Calculated properties

formula & space group & system & method & remark & result \\
\hline
corundum-type Ga$_{2}$O$_{3}$ & - & Mo$_\text{i}$ defect & DD-RSH-CAM & a lower state may be missing; the guest may have taken a host atom's site; this method missed its lab check on levels & luminescence band width at 300 K for capture of a hole by the defect with charge +3 0.73 eV \\
Si & - & In$_\text{Si}$-In$_\text{Si}$ pair, charge -1, spin 1/2, about D3d symmetry, nucleus: Si with 4 Si at 2.34 to 2.37 Å, 3.71 Å from the atom with the most spin, mean of 6 alike & DD-PBE0 on HSE06 geometries & the isotropic part lacks core polarization & isotropic HFCC of ²⁹Si -17.3 MHz; anisotropic ²⁹Si hyperfine constant b (A∥ = a + 2b) -2.94 MHz \\
clean germanium (001) 2×1 surface under an equibiaxial in-plane strain of −1.5% & - & reaction SiH2Cl2(g) → SiHCl2* + H* (dissociative adsorption) at the two atoms of one dimer (bare Ge and bare Ge), 2.48 nm² cell & r2SCAN+rVV10 & - & ZPE correction to the activation barrier, relative to the adsorbed state -0.06 eV; zero-point vibrational contribution to the energy of the activated complex, relative to the separated reactants -0.04 eV; ZPE correction to the adsorption energy of the unreacted adsorbed state 0.01 eV; zero-point vibrational contribution to the energy of reaction, with the separated reactants as the zero of energy and the product as the final state 0.00 eV \\
gas-phase dissociative electron attachment e⁻ + GeF4(SMe2) → GeF3(SMe2)⁻ (as loosely held pieces) + F & - & - & B2GP-PLYP-D3(BJ)//ωB97X-D3(BJ) & not checked against measurements & reaction threshold energy from thermochemistry at 0 K 1.61 eV \\
monoclinic HfO2 & P21/c & Mo on Hf's site, charge +1, spin 1/2, about C1 symmetry, nucleus: Hf with 7 O at 2.03 to 2.24 Å, 3.29 Å from the atom with the most spin & HSE06 hybrid DFT & - & spin-up minus spin-down electron count in the atom's Voronoi cell 0.001 electrons \\
dissociative attachment process e + ReI$_{3}$ → I⁻ + ReI$_{2}$ in the gas phase & - & - & ωB97M-V//ωB97X-D3(BJ) & not checked against measurements & reaction threshold energy from thermochemistry at 0 K -0.92 eV \\
the gas-phase reaction C6H5NH2 + Si(NH2)(OSiH3)3 → NH3 + Si(OSiH3)3(NHC6H5) & - & second reactant: a molecular model of an amino group on oxide; surface modeled: silicon oxynitride & ωB97X-D3(BJ) & - & newly formed H–N bond distance in product 1 1.01 angstrom; first-product Mayer bond order for the newly created H–N bond 1.00; length of the new silicon–nitrogen bond in the second reaction product 1.71 angstrom; MBO(Si–N) for the new bond in the second product 1.18; reaction-site Si charge in product 2 (Hirshfeld partitioning) 0.59 e \\
single Cu adatom on clean α-Al$_{2}$O$_{3}$(0001) & - & unreacted with the surface & HSE06+D3(BJ)//r2SCAN+rVV10 & the same calculation in r2SCAN+rVV10 missed its lab check & single-atom adsorption strength relative to the gas-phase atom (higher = more strongly bound) 1.07 eV \\
wurtzite-type GaN substituted with zinc on 6.25% of the cation sites and compensating nitrogen vacancies on 2.08% of the nitrogen sites & - & stress-free, one quasi-random Ga45Zn3N47 cell, uniform polarization reversal through the layered hexagonal structure & HSE06 on r2SCAN+rVV10 geometries & not checked against measurements & ferroelectric switching energy barrier 444.6 meV per formula unit \\
methyl-terminated amorphous SiO$_{2}$ with residual OH (2.8 Si-CH$_{3}$ and 1.4 OH per nm²), a model of SiOCH & - & reaction O-[C5H13O2Si]* + MoO2Cl2 → O-MoO2Cl* + [C5H13O2Si]Cl at a full inhibitor layer of trimethoxy(propyl)silane (bound by Si(nPr)(OMe)3 + H* → SiC5H13O2* + CH4O; 0.7 per nm²), 1.45 nm² cell, gas at 10 Pa & transition-state theory on optB88-vdW//r2SCAN+rVV10 & not checked against measurements; one patch of a glass that a learned potential made; the slab may have a lower form; with estimated vibrations & log10[k(400 °C)/s⁻¹] for the adsorbed precursor state reacting 3.0 \\
gas-phase abstraction Rh(acac)3 + H → Rh(CH3C(O)CHC(CH2)O)(acac)2 + H2 & - & acac: acetylacetonate & PW6B95-D3(BJ)//ωB97X-D3(BJ) & the same calculation in ωB97M-V missed its lab check on transition metals' reaction enthalpies & 298 K reaction enthalpy -41.9 kJ mol⁻¹ \\
Rh & - & V$_\text{Rh}$-W$_\text{Rh}$ pair, in the lowest form on its migration path & r2SCAN meta-GGA & a rival form or path lies close; the same calculation in PBEsol missed its lab check & V$_{rel}$ -3.0 Å3 \\
adsorbate-free Ru(0001) surface & - & ordered monolayer of the phosphonic acid C10H6F17O3P (R-PO(OH)2 → RPO3* + H2, R = 1H,1H,2H,2H-perfluorodecyl), 2.27 molecules per nm², 1 per cell & optB88-vdW on rev-vdW-DF2 geometries & not checked against measurements & reaction energy per molecule relative to the uncoated surface and gas-phase molecules (negative = favorable) -2.75 eV \\
Ni2Si & Pnma & off-center C on Ni's site, the 4c Ni site whose nearest neighbor is Si at 2.29 Å & LAK + defect scattering theory & not checked against measurements & direction-averaged residual resistivity per atomic percent in the dilute limit 34.3 μΩ cm per at.% \\
orthorhombic Ga$_{2}$Mg$_{5}$ & Ibam & r2SCAN structure, axes c < a < b & HSE06 + Boltzmann transport with a constant mean free path & the same calculation in r2SCAN missed its lab check; the mean Hall coefficient's sign depends on the scattering that is assumed & ordinary low-field Hall coefficient R$_{H}$ for B ∥ a at 295 K (negative for electrons) -0.393 ×10⁻¹⁰ m³/C; ordinary Hall coefficient R$_{0}$ at 295 K in a weak field parallel to b (negative for electron-like carriers) -0.282 ×10⁻¹⁰ m³/C; ordinary weak-field Hall coefficient at 295 K with the field along the c axis (negative for electron-like carriers) 0.503 ×10⁻¹⁰ m³/C; ordinary Hall coefficient R$_{0}$ in the weak-field limit at 295 K, averaged over directions (negative for electron-like carriers) -0.058 ×10⁻¹⁰ m³/C \\
a-MoO$_{3}$ with 4.1 OH/nm² (Mo native oxide model) & - & reaction O-[C3H9Si]* + Hf(NMe2)4 → O-Hf(NMe2)3* + [C3H9Si]NMe2 (Hf(NMe2)4 = tetrakis(dimethylamido)hafnium) at a full inhibitor layer of (dimethylamino)trimethylsilane (bound by SiMe3(NMe2) + H* → SiC3H9* + C2H7N; 2.7 per nm²), 1.46 nm² cell, gas at 10 Pa & transition-state theory on r2SCAN+rVV10 & not checked against measurements; a structure isn't fully relaxed; from a constrained structure, not a true saddle; its electronic state is in doubt; one patch of a glass that a learned potential made; with estimated vibrations & common logarithm of the net per-site reaction rate in s⁻¹ at 150 °C, competition from other reactions ignored -21.7; common logarithm of the net per-site reaction rate in s⁻¹ at 250 °C, competition from other reactions ignored -18.2; common logarithm of the net per-site reaction rate in s⁻¹ at 350 °C, competition from other reactions ignored -15.8 \\
reaction GeH(GeH$_{3}$)(g) + e⁻ → GeH⁺(g) + GeH$_{3}$⁻(g) + e⁻ & - & - & r2SCAN-D4//ωB97X-D3(BJ) & not checked against measurements & reaction threshold energy from thermochemistry at 0 K 8.69 eV \\
wurtzite Zn0.67Mg0.33O with Y on 4.17% of the cation sites and compensating vacancies on 2.08% of the cation sites & - & stress-free, one quasi-random Zn29Mg16Y2O48 cell & DFT (PBEsol) & not checked against measurements & c-axis longitudinal acoustic velocity with piezoelectric stiffening 6.33 km/s \\
orthorhombic Pt$_{2}$Ta & Cmcm & r2SCAN structure, axes c < b < a & PBEsol + Boltzmann transport with a constant mean free path & the same calculation in r2SCAN missed its lab check & ordinary low-field Hall coefficient R$_{H}$ for B ∥ a at 295 K (negative for electrons) 2.47 ×10⁻¹⁰ m³/C; ordinary Hall coefficient R$_{0}$ at 295 K in a weak field parallel to b (negative for electron-like carriers) 0.140 ×10⁻¹⁰ m³/C; ordinary weak-field Hall coefficient at 295 K with the field along the c axis (negative for electron-like carriers) 1.07 ×10⁻¹⁰ m³/C; ordinary Hall coefficient R$_{0}$ in the weak-field limit at 295 K, averaged over directions (negative for electron-like carriers) 1.23 ×10⁻¹⁰ m³/C \\
gaseous MoH(CO)4⁻ & - & singlet, anion of: tetracarbonylhydridomolybdenum & ωB97X-D3(BJ) & - & r(Mo-H) 1.859 angstrom; min. Mo-C distance (centre to ligand) 1.933 angstrom; longest centre–ligand distance r$_{max}$(Mo–C) 2.027 angstrom; smallest carbon–molybdenum–carbon angle 86 °; widest C–Mo–C angle 176 °; C-Mo-H bond angle (min.) 92 ° \\
one Ta atom on free-standing monolayer h-BN with a V_B + 3 O complex (single B vacancy, 3 rim atoms replaced by O) & - & - & rev-vdW-DF2 on r2SCAN+rVV10 geometries & the same calculation in r2SCAN+rVV10 missed its lab check & E$_{bind}$ at the most favourable binding site, free-atom reference, positive when bound 2.39 eV; energy of the transition state for crossing the sheet, with the free atom as zero -0.52 eV; energy relative to an adatom on the pristine sheet at its deepest site -1.72 eV; transition-state energy for passing through the sheet, relative to an adatom on the pristine sheet 0.15 eV \\
gaseous [FeCl2]2 & - & - & ωB97M-V//PBE0-D3(BJ) & spin-contaminated; a ground state's spin is unsure & multiplicity of the most stable spin state 1 \\
BPSG with an atomic ratio B:P:Si = 3:2:14 (modeled as Si$_{28}$B$_{6}$P$_{4}$O$_{75}$) & - & reaction Si-O + H2O → Si-OH + H-O of one molecule with one Si-O bond, at one 1.62 Å bond picked for a low transition state, with the attacked Si bonded to 4 O, and the leaving O to 2 Si at an angle of 133° to the bond & PBE0-D3(BJ) on r2SCAN+rVV10 geometries & the same calculation in r2SCAN+rVV10 missed its lab check on reaction energies; the glass is a bond-switching model & net reaction energy E$_{rxn}$ (reference: molecule in vacuum and empty glass matrix, negative values favorable) -0.47 eV \\
Hf at the coincidence interface of Cu(111) with bcc Ta(110) & - & one solute atom per 0.78 nm², matched at 14:10 surface cells, rotated by 10.2°, Ta strained by 3.1% and -2.7% & r2SCAN meta-GGA & not checked against measurements; an idealized interface, with no sites tried inside the Ta; the conductor would break within itself first & surface segregation energy of the solute at the Ta fracture surface relative to a substitutional site in bulk Cu (negative = favorable) 0.61 eV \\